Crystal & Symmetry & Case & Method & Remark & Result \\
\hline
(10-1) Ga2Ca3P4 surface & C2/c, no. 15 & top layer Ga, then CaP, from the bulk band edges & HSE06 & - & conduction band minimum below the vacuum level 2.36 eV \\
Mg2SeS & P3m1, no. 156 & aluminum-on-magnesium substitution, Wyckoff position 1b at (1/3, 2/3, 0.48) & HSE06 & further charges may be stable & (+/0) level relative to the valence band maximum 3.77 eV; (+/0) level's depth below the conduction band minimum 0.08 eV \\